| crystal | symmetry | system | method | remark | result |
|---|---|---|---|---|---|
| intermetallic PtNi₂(001) surface | I4₁/amd | 5.5 Å film | r²SCAN | doubtful | spin polarisation near the Fermi level -73.20 % |
| CePt₂RhB (cerium platinum rhodium boride) | P4/mmm | - | v2-sregTM | - | spin polarisation near the Fermi level 53.18 %; largest spin moment on one atom 0.761 μB |
| Ni₈Ge (nickel germanide) | I4/mmm | neutral Ni vacancy defect (next to 1 Ge and 11 Ni), 27-atom cell | r²SCAN | doubtful: the average over energy may be far from the value at the Fermi level itself, and can even change the other way | spin polarisation near the Fermi level -59.31 % |
| TiMo6Co | C2/m | neutral Mo vacancy (next to 3 Co, 10 Mo and 1 Ti), 24-atom cell | GGA-PBEsol | - | spin polarisation near the Fermi level 0.06 %; net spin moment of the cell 2.152 μB; largest spin moment on one atom 1.194 μB |
| intermetallic FeAuZn(101) surface | P4/nmm | 11.3 Å film | GGA-PBEsol | doubtful | spin polarisation near the Fermi level -23.56 % |
| Hf₂Zr₂VS₁₀ (hafnium zirconium vanadium sulfide) | C2/m | neutral Hf antisite on the Zr site, 30-atom cell | rVV10 | - | spin polarisation near the Fermi level 74.45 %; net spin moment of the cell 2 μB; largest spin moment on one atom 0.998 μB |
| FePd2Cu | P4/mmm | (110) surface, 7.7 Å film | optPBE-vdW | doubtful | spin polarisation near the Fermi level -61.68 % |
| Sr₂IrGaO₆ (strontium iridium gallium oxide) | C2/m | neutral Sr vacancy defect, 30-atom cell | GGA-PBEsol | doubtful | spin polarisation near the Fermi level -10.06 % |
| intermetallic DyAl₃ | - | (111) film, about 7 Å thick, with Sc for the outermost Dy | r²SCAN | doubtful | spin polarisation near the Fermi level -24.60 % |
| PrTiGe | P4/nmm | (100) surface, 4.0 Å film | GGA-PBEsol | - | spin polarisation near the Fermi level 71.14 %; largest spin moment on one atom 2.277 μB |
| intermetallic PdNi₄Cu₃ | P2/c | - | WC | doubtful: the average over energy may be far from the value at the Fermi level itself, and can even change the other way | spin polarisation near the Fermi level -42.90 % |
| intermetallic CrAl₁₂ | - | (001) film, about 8 Å thick | r²SCAN | - | spin polarisation near the Fermi level 13.13 %; largest spin moment on one atom 2.374 μB |